Ir5Ga4Sn (space group P4/mmm), (001) surface by r2SCAN -> surface energy 0.44 J/m²
ScGeSbO6 (space group P42nm) by r2SCAN -> calculated smallest valence-to-conduction band separation at the same k-point 2.68 eV
Cu3Pt/Cu(111) under −2% strain at 50 °C by VASP (RPBE) -> minimum exchange energy with the second layer 0.19 eV, ν(M–CO) of atop CO 449 cm-1, adsorbate desorption temperature 284 K, CO coverage θ 0.25 ML
Ta3Nb2As4 (space group Cm) by r2SCAN -> E_f -0.65 eV/atom